Simulation summary

fluorinated bixbyite Y2O3(111) at a coverage of 9.3 F atoms nm⁻², surface Y atom (bonded to 4 O and 2 F; 0.9 Å below the surface's top heavy atom)
functional: HSE06 ΔSCF on r²SCAN+rVV10 geometries
remark: its lab check passed, but had no case like this; one of several forms of this termination; its calibration, in a metal, may not carry over; less sure for a transition metal in a compound
yttrium 3d5/2 ionisation energy referred to the vacuum level and calibrated against one measured line: 162.05 eV

(101)-oriented α-cristobalite SiO2 with a single-silanol surface concentration of 4.9 × 10¹⁴ cm⁻², Y atom (in Cl3H2HfO2Y; bonded to 2 O, and to 4 O of the surface) of the adsorbed product of the step Y-O-H* + HfCl4 → Y-O-HfCl3* + HCl (earlier: YCp3 binds at O-H and loses Cp as CpH, then H2O replaces the grafted group's Cp with OH, releasing CpH (twice)), coverage 0.61 × 10¹⁴ cm⁻²
functional: HSE06 ΔSCF on r²SCAN+rVV10 geometries
remark: its lab check passed, but had no case like this; one OH had gained or lost an atom beforehand, which the equation doesn't show; its calibration, in a metal, may not carry over; the product may have lower forms; less sure for a transition metal in a compound
Y 3d5/2 XPS peak position on a binding-energy scale zeroed at the adsorbate-free surface's vacuum level and calibrated with one measured line: 163.71 eV